Computed values

Within CCSD(T)//PBE0-D3(BJ), the gas-phase reaction AuCl(SMe2) → AuCl + Me2S is found to have a bond dissociation enthalpy, ΔH_298 of 213.0 kJ/mol.
Within r2SCAN ΔSCF on r2SCAN+rVV10 geometries, an N atom (in CH3N; bonded to C, and to 3 Ir of the surface) of the adsorbed product of the step NMe2* → NMe* + CH3* (earlier: NMe2 is adsorbed alone) on bare Ir(111) slab (coverage 0.98 × 10¹⁴ cm⁻²) (remark: not checked against measurements; the product may have lower forms) is found to have a core-level N 1s binding-energy shift (relative to N bonded to H and 2 C in gaseous HNMe2, after adding the adsorbate-free surface's work function) of -1.13 eV, an initial-state part of the N 1s shift (relative to N bonded to H and 2 C in gaseous HNMe2, after adding the adsorbate-free surface's work function) of 3.65 eV and a final-state (screening) part of the N 1s shift (relative to N bonded to H and 2 C in gaseous HNMe2, after adding the adsorbate-free surface's work function) of -4.78 eV.
Within B2GP-PLYP-D3(BJ)//ωB97X-D3(BJ), the gas-phase dissociative ionization e⁻ + GeCl2(SMe2) → GeCl(SMe2) + Cl⁺ + 2 e⁻ (remark: not checked against measurements) is found to have an E<sub>th</sub> (thermochemical, 0 K) of 16.89 eV.
Within ωB97M-V//r2SCAN+rVV10, the reaction NH3(g) + CH3* → NH2* + CH4(g) (exchange with a surface group; the molecule's H atom bonds to the surface group's C atom, and the rest of the molecule stays on the surface) at a surface In atom on otherwise H-covered InN(0001) (H on three top atoms in four, a neighbouring In bears H, 1.30 nm² cell) (remark: not checked against measurements) is found to have a ΔE‡ (from the adsorbed state) of 1.60 eV, an E<sub>TS</sub> relative to separated reactants of -0.08 eV and an energy barrier of the reverse surface reaction, from adsorbed products of 1.13 eV.